Calculated properties

| compound | space group | functional | remark | formation energy [eV atom⁻¹] |
|---|---|---|---|---|
| ordered Sr₂.₅Ca₀.₅Hg₂ | P4/mmm, No. 123 | OFR2 | doubtful: it includes the strain energy of another functional's geometry | -0.4 |
| Pt2CuAl | Cmmm | r2SCAN | - | -0.7 |
| Ge2S2TeSe | Pmc21 | MACE-MPA-0 (machine-learned potential) | doubtful: it includes the strain energy of another functional's geometry | -0.1 |
| La₆YSe₈ | Fm-3m, No. 225 | PET-OMat-S (machine-learned potential) | - | -2.0 |
| Mg3CdSnO6 | R3m | r2SCAN | - | -2.0 |
| ordered Mg₀.₂₅Zn₀.₇₅Co | P4/mmm, No. 123 | optB86b-vdW | - | 0.1 |
| YNiCu | Pmma, No. 51 | SCAN+rVV10 | doubtful: it includes the strain energy of another functional's geometry | -0.3 |
| copper(II) hexafluorozirconate | P-3, No. 147 | OFR2 | doubtful: it includes the strain energy of another functional's geometry | -2.8 |